Calculated properties

low-density a-InGaZnO$_{4}$ model with ρ = 5.53 g·cm⁻³, In atom (bonded to 5 O; 3.68 Å from the defect) at interstitial H (charge -1; as H on metal; nearest metals Zn at 1.8 Å, In at 1.9 Å, Zn at 2.5 Å, Ga at 2.8 Å and In at 3.1 Å)
functional: LAK on r2SCAN geometries
remark: such values missed their lab check, which had only other elements; a learned potential made the glass; usually not the lowest form at this charge; the sign means little, as η is near 1
quadrupole coupling constant C_Q of ¹¹⁵In: -119 MHz